First-principles data

According to DFT-r2SCAN, antiperovskite InLa₃N (Pm3̄m) (DFT-r2SCAN optimised crystal structure) (remark: without dispersion, so weakly bound layers or chains may lie too far apart) has a ballistic conductance per area (across the (001) plane) of 0.285 ×10¹⁵ S/m², a ballistic conductance per area (across the (110) plane) of 0.304 ×10¹⁵ S/m² and a ballistic conductance per area (across the (111) plane) of 0.314 ×10¹⁵ S/m².
According to HSE06 ΔSCF on r²SCAN+rVV10 geometries, an N atom (bonded to 2 C and Zr, and to Si of the surface; one of 2 alike) of intact adsorbed ZrCp(NMe2)3 on bare Si(100), with buckled dimers (p(2×2)) (coverage 0.85 per nm²) (remark: not checked against measurements; partly dissociated, with a bond stretched by over 18%) has a core-level N 1s binding-energy shift (relative to N bonded to 2 C and Zr in gaseous ZrCp(NMe2)3) of 1.51 eV.